First-principles data

At the r2SCAN level, the (11-20) face of copper diselenide in P6_3/mmc, No. 194 (film 9.5 angstroms in thickness) shows a surface energy of 0.36 J/m².
According to vdW-DF3-opt1, the (111) face of dinickel silicide in Fm-3m, No. 225 (film 15.2 angstroms in thickness) (remark: doubtful: it includes the strain energy of another functional's geometry) has a surface energy of 1.68 J/m².
At the r2SCAN level, a V_{Y}^0 center (next to 3 Te) in Au2Y7Te2 in Imm2, No. 44 (supercell of 33 atoms) shows a mean outward shift of the defect site's first shell of neighbours of 0.001 Å and a largest shift of a host atom of 0.187 Å.
According to r²SCAN+D3(BJ)-ATM, the (100) surface of LuPd2Si in Pnma (10.7 Å film) (remark: doubtful: it includes the strain energy of another functional's geometry) has a surface energy of 2.05 J/m².
According to r²SCAN+D3(BJ), a Te_{V}^0 center in Pt2VS4Te2 in P-1, No. 2 (supercell of 36 atoms) has a density of states within about 0.4 eV of the Fermi level of 0.205 states/eV per atom, a spin polarisation near the Fermi level of 44.24 %, a net spin moment of the cell of 4.994 μB and a largest spin moment on one atom of 1.823 μB.
At the SevenNet-0 (machine-learned potential) level, Sn2SbTe3Se in C2, No. 5 shows a volume of 34.4 Å³ per atom.
According to PBEsol, Cd substituting for Ni in InNiO3 in R3c (1 in 8) (remark: doubtful) has a net spin moment of the cell of 5.993 μB.
According to r²SCAN+D3(BJ)-ATM, Zn4AgLi3Pd4Ba4 in R3m, No. 160 has an energy of formation of -0.40 eV per atom.
According to r²SCAN+D3(BJ), a S_{O} center (site 3 of 7) in ordered Ge0.2Si0.8O2 in Cm, No. 8 (substitution level 1/20) has a substitution energy of 3.46 eV.
At the WC level, a V_{Pt}^0 center in PdPtMg2 in Cmmm, No. 65 (vs. pure elements, 32 atoms/cell) (remark: doubtful: it includes the strain energy of another functional's geometry) shows a defect formation energy of 2.12 eV.
At the PBEsol level, the (11-20) face of AgW6 in R-3, No. 148 (film 11.9 angstroms in thickness) shows a surface energy of 4.13 J/m².
At the r²SCAN+rVV10 level, the (11-20) face of Sr2Zn2GeSn in P-6m2, No. 187 (film 8.9 angstroms in thickness) shows an ionization potential of 3.60 eV.
At the r²SCAN+D3(BJ) level, TiZrHf3Se10 in Cm, No. 8 shows a volume of 24.7 Å³ per atom.
According to PBEsol, Hg3MgCa2O6 in C2/m, No. 12 has a calculated band gap of 2.26 eV.
At the PBEsol level, the (100) surface of Ca2Sc2Sb2P in I4/mmm (12.1 Å film) shows a work function of 3.38 eV.
According to HSE06, a neutral Pd vacancy (site 1 of 4) in MoPd9Ag2 in P4/mmm (24-atom cell, from the pure elements) (remark: doubtful: it includes the strain energy of another functional's geometry) has a defect formation energy of 1.60 eV.